{"compound": "one H substituting for O in amorphous In-Si-Zn oxide (In:Si:Zn = 3:1:2)", "method": "hybrid DFT (HSE06)", "remark": "a learned potential made the glass; not checked against measurements", "site-to-site variation (standard deviation) of the reaction energy per H, vacancy (q = 0) filled from H₂ gas to give the filled vacancy (q = +1), Fermi level at CBM [eV]": 0.59, "site-to-site variation (standard deviation) of the reaction energy per H, vacancy (q = +2) filled from H₂ gas to give the filled vacancy (q = +1), Fermi level at CBM [eV]": 0.37}
{"compound": "SiO₂/GaN structure with polar interfaces", "system": "Si atom (bonded to 3 O at 1.62 to 1.64 Å and 1 Si at 2.37 Å; 1.4 Å from the defect's centre; 3.5 Å into the amorphous SiO2 from the interface at the Ga face (0001) of GaN) at an O vacancy (charge 0; 2.5 Å into the amorphous SiO2 from the interface at the Ga face (0001) of GaN) in a stack", "method": "r2SCAN ΔSCF on HSE06 geometries", "remark": "atoms' shifts narrowly missed their lab check; one small model of the interface; the frozen core made Si's shifts 12% too large in test molecules", "ΔEB(Si 2p) relative to the same atom in the defect-free system [eV]": -0.83}
{"compound": "In on Al's site near the interface of amorphous Al2O3 on bixbyite In2O3(001)", "system": "1.7 Å into the amorphous Al2O3 from interface 1, at a site bonded to 4 O", "method": "hybrid DFT (HSE06)", "remark": "one site in one model; shallow levels aren't counted", "charge state stable throughout the bixbyite In₂O₃ bandgap [e]": 0.00}
{"compound": "vacant oxygen site near the boundary between the Al₂O₃ overlayer and arsenic-terminated GaAs(001)", "system": "4.0 Å from the upper As-terminated (001) face of GaAs, interface 1, into amorphous Al₂O₃, 3 Al bonded", "method": "HISS", "remark": "one site in one model; one charge is only metastable; not converged with the cell's size; the same calculation in HSE06 missed its lab check", "thermodynamic charge transition level ε(+1/0) referenced to the GaAs valence band maximum [eV]": -0.30}
{"compound": "amorphous In-Ga oxide (In:Ga = 1:2)", "system": "Ga atom (bonded to 4 O; 3.50 Å from the defect) (the lower in coupling of 2 such) at an O vacancy holding two H (charge +2; as one H on metal and a hydroxyl; the missing O was bonded to 2 In and 1 Ga; nearest metals Ga at 1.9 Å, In at 2.7 Å, Ga at 3.0 Å, Ga at 3.2 Å and In at 3.4 Å)", "method": "HSE06 on r2SCAN geometries", "remark": "such values missed their lab check; a learned potential made the glass", "⁷¹Ga quadrupole coupling constant (C_Q) [MHz]": 18.0}
{"compound": "ZrSiO4", "space_group": "I41/amd", "system": "Al on Si's site next to interstitial H, in its lowest form at each charge", "method": "DD-r2SCAN", "remark": "not checked against measurements", "(0/1+) level relative to the valence band maximum [eV]": 0.97, "dε(+1/0)/dP, referenced to the VBM [meV/GPa]": -4, "pressure derivative of the (+1/0) level depth below the conduction-band minimum [meV/GPa]": 31}
{"compound": "InGaZnO₄ in the amorphous state", "system": "nearest metal to an H on metal at an O vacancy holding one H (charge -1; with two electrons trapped on metals)", "method": "LAK on r2SCAN geometries", "remark": "such values missed their lab check; a learned potential made the glass; some sites may ionize in a larger cell; some sites include a lasting rearrangement of the glass; most sites are probably less stable than at charge +1", "average magnitude of C_Q(⁶⁷Zn) over 24 such Zn sites [MHz]": 19.7, "minimum magnitude of the ⁶⁷Zn quadrupolar coupling constant C_Q over 24 sites where that atom is Zn [MHz]": 7.7, "24-site maximum of the magnitude of C_Q = eQV_zz/h for Zn-67 where the atom in question is Zn [MHz]": 35.4, "spread (1 s.d.) in the absolute value of the nuclear quadrupole coupling constant C_Q of ⁶⁷Zn among 24 sites where the atom is zinc [MHz]": 6.4, "mean ⁶⁷Zn abs(C_Q), 16 sites bonded to 3 O and 1 H [MHz]": 20.0, "mean ⁶⁷Zn abs(C_Q), 7 sites bonded to 4 O and 1 H [MHz]": 18.5}
{"compound": "reaction Ru(chd)(CO)3* + O* → Ru(cyclo[CH2CHCHCHCHCH])(CO)3* + OH* on Ru(10-11)", "system": "chd: 1,3-cyclohexadiene", "method": "harmonic transition-state theory on optB88-vdW//rev-vdW-DF2", "remark": "the same calculation in rev-vdW-DF2 missed its lab check on barriers; an adsorbate's ring lies on the surface, and has nearly left its metal; a lower path, on which other bonds change too, may exist", "log10 kb (s⁻¹ per site, unit coverages) at 300 °C": -2.9}
{"compound": "monoclinic gallium(III) oxide", "system": "N replacing O, charge +1, at a 3-fold site of O, Cs symmetry, atom: the defect's N, with 1 O and 3 Ga as neighbours", "method": "RPBE at r2SCAN's lattice", "Einstein frequency along the stiffest axis (all other atoms fixed) [cm-1]": 643}
{"compound": "Si₃N₄/GaN structure with polar interfaces", "system": "N atom (bonded to 1 H at 1.02 Å and 2 Si at 1.75 to 1.89 Å; 3.5 Å from the defect's centre; 1.9 Å into the amorphous Si3N4 from the interface at the N face (000-1) of GaN) at an N vacancy (charge -1; 5.3 Å into the amorphous Si3N4 from the interface at the N face (000-1) of GaN) in a stack", "method": "PBEsol ΔSCF on HSE06 geometries", "remark": "atoms' shifts narrowly missed their lab check; one small model of the interface", "ΔEB(N 1s) relative to the same atom in the defect-free system [eV]": -0.68, "initial-state part of the defect-induced N 1s BE shift (same atom, with vs. without the defect) [eV]": -0.64, "final-state contribution to the N 1s core-level shift relative to the same atom without the defect [eV]": -0.04}
{"compound": "CH₃CH₂CH₂C* → CH₃CH₂CHC* + H* on Al/Ru-terminated RuAl(110)", "method": "rev-vdW-DF2", "remark": "this method missed its lab check", "intrinsic activation energy of the surface step, from the adsorbed reactant [eV]": 0.51}
{"compound": "gas-phase protolysis Co(EtCp)2 + HCl → Co(EtCp)Cl + EtCpH", "system": "EtCpH: 1-ethylcyclopentadiene", "method": "ωB97X-D3(BJ)", "S(TS) − ΣS(separated reactants) at 298 K and 1 bar, quartet path [J/(mol K)]": -125.1, "change in zero-point energy from the separated reactants to the quartet-path transition state [kJ/mol]": 0.9}
{"compound": "[Rh(C₅H₇O₂)(H₂O)₄]²⁺ dissolved in water", "system": "octahedral, singlet, ligand bound by 2 carbonyl O; ligand, in any protonation state: acetylacetonate", "method": "ωB97M-V/SMD//B3LYP-D4 with no outer waters", "ε_HOMO [eV]": -9.382, "energy of the lowest unoccupied molecular orbital (which may be diffuse) [eV]": -0.273, "implicit solvation energy [kJ/mol]": -860.4, "dipole moment relative to the centre of mass [D]": 10.53}
{"compound": "the reaction Si2H6* → SiH3SiH2* + H* on Si-terminated tetragonal WSi2(112) precovered with 4.0 N(CH3)2 per nm²", "system": "1.24 nm² cell", "method": "harmonic transition-state theory on RPBE//rev-vdW-DF2", "log10 kb (s⁻¹ per site, unit coverages) at 300 °C": 1.0, "log10 γ (reaction probability per gas-phase collision with the surface, no blocking by the layer, 300 °C)": -17.8}
{"compound": "a Si vacancy near the interface of Si4O5N2 on Si(001)", "system": "0.6 Å into the Si from interface 2, at a site bonded to 2 O + 2 Si", "method": "hybrid DFT (HSE06)", "remark": "one site in one model; one charge is only metastable; includes a wider rearrangement of the stack; the carrier is trapped on other atoms nearby; its rebonding leaves an atom further out short of a bond; this method missed its lab check", "ΔQ = (Σ mi ΔR_i²)^½ between charge states +2 and +1 [amu^½ Å]": 2.2}
{"compound": "zinc blende GaN co-doped with 16.7% Li and 16.7% Ta on the cation sites", "system": "zero pressure, one Ga₃₂Li₈Ta₈N₄₈ SQS", "method": "HSE06 on r2SCAN+rVV10 geometries", "remark": "not checked against measurements", "E − Ewz [meV per formula unit]": -21.5}